First-principles data

Q: What does r2SCAN ΔSCF give for a Zn atom (with a share of the trapped electrons; neighbours O at 1.96, 2.00 and 2.18 Å; nearest metal Zn at 2.55 Å; 4.4 Å from the defect) at an O vacancy holding one H (charge -1; as H on metal; the missing O was bonded to 1 In, 2 Ga and 1 Zn; nearest metals Ga at 1.8 Å, Ga at 2.1 Å, In at 2.3 Å, Zn at 2.4 Å and In at 3.7 Å) in InGaZnO4 in the amorphous state (remark: not checked against measurements; a learned potential made the glass; metals trap two of the electrons, and in HSE06 such forms are almost never as stable as charge +1; without the cell's charged background, about 0.2 eV higher per unit of positive charge)?
A: The core-electron binding energy shift ΔCEBE of Zn 2p from the Zn mean in the defect-free film is -0.02 eV.